DFT results

dried a-SiO₂ with strained, exposed Si atoms and 1.4 free OH groups per nm², C atom (bonded to 3 H and N; one of 4 alike) of intact adsorbed SiMe2(NMe2)2, coverage = 0.69/nm2 / r²SCAN on r²SCAN+rVV10 geometries (remark: one small patch, and a learned potential made the glass; the surface is metastable, as it has a lower form) / C Bader charge (ground state) 0.26 e / net Bader charge of the core-ionized carbon atom, core-hole charge included -0.78 e / adsorbate's uptake of Bader electrons in response to core ionisation (overstates the charge transfer) 0.09 / range (max − min) of C 1s shifts over like atoms in the initial-state approximation 0.25 eV